## Ba<sub>2</sub>Ca<sub>3</sub>SrTe<sub>6</sub> [C2/m]
r2SCAN with spin–orbit coupling results
undoped Seebeck coefficient with scattering by density of states (900 K): -122 μV/K

## Fe<sub>3</sub>H<sub>22</sub>Mg<sub>4</sub>Yb<sub>4</sub> [P-43m]
r2SCAN with spin–orbit coupling results
remark: The undoped crystal's own electrons and holes change the coefficient by 10 μV/K or more up to 10²¹ per cm³ at 300 K, up to 10²¹ at 600 K and up to 10²¹ at 900 K, and the second set's often at heavier doping and lower temperature too. Those values, of which some even have their sign reversed, hang on the gap, and on giving electrons and holes the same relaxation time. r2SCAN can close a real gap. HSE06 gives these bands a gap of 1.35 eV; The holes are so heavy that they may hop rather than move in bands, which the calculation assumes
undoped Seebeck coefficient with scattering by density of states (300 K): -82 μV/K
undoped Seebeck coefficient with scattering by density of states (600 K): -77 μV/K
undoped Seebeck coefficient with scattering by density of states (900 K): -86 μV/K